compound	space group	system	method	remark	result
SrInO3	Pm-3m	-	LDA	-	near-Fermi-level density of states (DOS, window half-width ≈ 0.4 eV) 0.677 states/eV per atom; frequency of the highest optical mode at Γ in the computed cell 731.1 cm-1
In2GaAlSb3As	P1	-2% biaxial strain in the (001) plane	PBEsol	-	average volume per atom 29 Å3/atom
RbTlPb2Cl6	R3	in the KTlPb2Cl6 lattice	r2SCAN	without LO-TO splitting	highest-frequency Γ mode without LO–TO splitting 246 cm-1
Ca2CuO2Br	R-3m	on the lattice of Ca2CuO2Cl	WC	-	calculated energy band gap 2.7 eV